Calculated properties

- Ta6S6AsSe5 (Cm), far pair: PBE+D3(BJ) shortest distance between the two As atoms 6.286 Å
- Si9C8As (Cm, No. 8), close pair: r2SCAN meta-GGA shortest distance between the two As atoms 3.390 Å